DFT results

vdW-DF2 gives Fe$_3$Ti$_2$As$_2$ (space group R3m, No. 160) a hole effective mass (harmonic mean over directions) of 0.677 m_e.
r2SCAN meta-GGA predicts that BeAlGaTe4 (space group P1) (2 + 2 superlattice) has a hole effective mass (harmonic mean over directions) of 0.309 m_e.
MS2 gives scheelite HfGeO$_4$ (remark: doubtful) a hole effective mass (harmonic mean over directions) of 1.384 m_e.
r2SCAN meta-GGA gives MnLi$_2$Cl$_4$ (space group Cmmm, No. 65) (remark: doubtful) a hole effective mass (harmonic mean over directions) of 2.036 m_e.
HLE17 gives Ga$_2$ZnSe$_2$S$_2$ (space group Cmm2, No. 35) (superlattice, 1/1 stacking) (remark: doubtful) a hole effective mass (harmonic mean over directions) of 0.911 m_e.
GLLB-SC gives BaHI (space group P4/nmm, No. 129) a hole effective mass (harmonic mean over directions) of 0.768 m_e.
HLE16 gives InAuHf (space group F$\bar{4}$3m, No. 216) a hole effective mass (harmonic mean over directions) of 0.721 m_e.
SCAN predicts that Mg2SnGeO6 (space group C2/m) (1 + 1 superlattice) (remark: doubtful) has a hole effective mass (harmonic mean over directions) of 1.909 m_e.
r2SCAN meta-GGA predicts that La$_2$C$_2$N$_4$BrCl (space group P$\bar{1}$, No. 2) (superlattice, 2/2 stacking) (remark: doubtful) has a hole effective mass (harmonic mean over directions) of 5.450 m_e.
r2SCAN meta-GGA gives CuCa$_2$LiO$_4$ (space group P4/mmm, No. 123) a hole effective mass (harmonic mean over directions) of 0.947 m_e.
HSE06+D3 predicts that SnSeS (space group P3m1, No. 156) (superlattice, 4/4 stacking) has a hole effective mass (harmonic mean over directions) of 0.528 m_e.
TPSS predicts that PdLuLiSi (space group F$\bar{4}$3m, No. 216) has a hole effective mass (harmonic mean over directions) of 0.225 m_e.
BEEF-vdW gives AgCuY$_2$O$_4$ (space group P$\bar{3}$m1, No. 164) (superlattice, 2/2 stacking) (remark: doubtful) a hole effective mass (harmonic mean over directions) of 5.909 m_e.
HSE06 hybrid DFT gives Sc$_2$SeSF$_2$ (space group P2$_1$/m, No. 11) (superlattice, 2/2 stacking) (remark: doubtful) a hole effective mass (harmonic mean over directions) of 0.456 m_e.
mBJ predicts that Sn$_4$Pb$_2$S$_4$TeSe (space group Cm, No. 8) (superlattice, 1/1 stacking) has a hole effective mass (harmonic mean over directions) of 0.332 m_e.
DFT (PBEsol) gives AlGaTeSSe (space group Cc) (1 + 1 superlattice) a hole effective mass (harmonic mean over directions) of 0.605 m_e.
SCAN gives cubic CaSiO$_3$ perovskite (space group Pm$\bar{3}$m, No. 221) a hole effective mass (harmonic mean over directions) of 0.881 m_e.
DFT (PBEsol) predicts that NbTaY$_2$O$_8$ (space group P2/c, No. 13) (superlattice, 2/2 stacking) (remark: doubtful) has a hole effective mass (harmonic mean over directions) of 1.937 m_e.
r2SCAN meta-GGA gives delafossite AgInO2 (space group R-3m) (remark: doubtful) a hole effective mass (harmonic mean over directions) of 1.195 m_e.
r2SCAN meta-GGA gives TiGeO$_4$ (space group I4$_1$/amd, No. 141) (remark: doubtful) a hole effective mass (harmonic mean over directions) of 1.390 m_e.
HSE06 hybrid DFT predicts that TiZrSi$_2$O$_8$ (space group I$\bar{4}$m2, No. 119) (superlattice, 1/1 stacking) has a hole effective mass (harmonic mean over directions) of 2.131 m_e.
DFT (PBEsol) predicts that BiPdCs$_2$Sb (space group Amm2, No. 38) (superlattice, 1/1 stacking) (remark: doubtful) has a hole effective mass (harmonic mean over directions) of 1.032 m_e.
DFT-LDA predicts that Mg$_2$CaS$_3$ (space group P$\bar{3}$m1, No. 164) has a hole effective mass (harmonic mean over directions) of 0.488 m_e.
r2SCAN meta-GGA predicts that PbSn2S2Te (space group Cmc21) (remark: doubtful) has a hole effective mass (harmonic mean over directions) of 0.288 m_e.
r2SCAN meta-GGA gives AlNaTe$_2$ (space group P$\bar{3}$m1, No. 164) a hole effective mass (harmonic mean over directions) of 0.384 m_e.
r2SCAN meta-GGA gives Al2AsBiH2Rb2 (space group No. 7) ((2+2) SL) (remark: doubtful) a hole effective mass (harmonic mean over directions) of 0.267 m_e.
r2SCAN meta-GGA gives ZrPbO$_3$ (space group Amm2, No. 38) a hole effective mass (harmonic mean over directions) of 0.611 m_e.
DFT (PBEsol) predicts that SnSrN$_2$ (space group I$\bar{4}$2d, No. 122) has a hole effective mass (harmonic mean over directions) of 0.599 m_e.
TASK gives BiInO3 (space group P63/mmc) a hole effective mass (harmonic mean over directions) of 1.336 m_e.
r2SCAN meta-GGA predicts that InNaAs (space group C2/m, No. 12) has a hole effective mass (harmonic mean over directions) of 0.434 m_e.
PBEsol+D3 predicts that Al$_2$SeSCl$_2$ (space group Pm, No. 6) has a hole effective mass (harmonic mean over directions) of 0.974 m_e and a median optical transition energy of 7.205 eV.
HSE06 hybrid DFT predicts that ScSF (space group P4/nmm) has a hole effective mass (harmonic mean over directions) of 0.494 m_e.